ordered CdTe0.2Se0.8 (space group No. 156) by r²SCAN+rVV10 → mean electron mass 0.11 electron masses